Calculated properties

Crystal & Space group & Case & experimental value & Functional & Remark & Result \\
\hline
Ti3InN & Pm-3m & - & - & GGA-PBEsol & - & volume 14.3 Å³ per atom \\
Na2Ba2UO2S4 & P-1 & +3.6% uniaxial strain along [001] & - & HSE06 & - & calculated smallest direct gap 2.744 eV; hole mass (harmonic mean over directions) 1.544 m_e \\
orthorhombic HfNbSi2TaW & Ama2 & - & - & r²SCAN & - & density of states within about 0.4 eV of the Fermi level 0.588 states/eV per atom; energy relative to the Cm order 0.093 meV/atom \\
Cs2NaScCl6 double perovskite & Fm-3m & +2% biaxial strain in the (001) plane, other dimensions held & - & HSE06 & - & mean electron mass 2.91 electron masses \\
monoclinic Ag3PtZn & Cm & - & - & PET-MAD-S 1.6 (machine-learned potential) & - & shear modulus (Hill average) 32.15 GPa; Young's modulus (Hill average) 87.88 GPa; Poisson's ratio (Hill average) 0.367; longitudinal speed of sound in a polycrystal 3.573 km/s; transverse speed of sound in a polycrystal 1.639 km/s; elastic Debye temperature 217.3 K \\
orthorhombic Cl2Sn & Pnma & with the lattice vectors of SnBr2 & unstrained Cl2Sn (Pnma): band gap = 3.9 eV & HSE06 & - & calculated smallest direct gap 3.710 eV \\
Ba2GdSbO6 & Fm-3m & - & - & HSE06 & doubtful: it includes the strain energy of another functional's geometry & energy of formation -2.76 eV per atom \\
hexagonal CuGaHf & P-62m & - & - & HSE06 & without LO-TO splitting & top optical phonon 234 cm⁻¹ \\
tetragonal Al2AsIn2P5 & I-4m2 & - & - & MACE-MPA-0 (machine-learned potential) & doubtful: it relaxed to a cell whose proportions differ from the given one's by over 8% & lowest optical phonon at the zone centre (negative if imaginary) -26.69 cm⁻¹ \\
tetragonal Al3Co3Nb2 & P4mm & - & - & r²SCAN & - & density of states within about 0.2 eV of the Fermi level 0.676 states/eV per atom \\
triclinic C7H11NO5 & P-1 & - & - & rVV10 & doubtful & mean electron mass 7.53 electron masses \\
SbGa3Se4Te2 & Cm & +1.6% uniaxial strain along [100] & - & GGA-PBEsol & - & calculated band gap 0.50 eV \\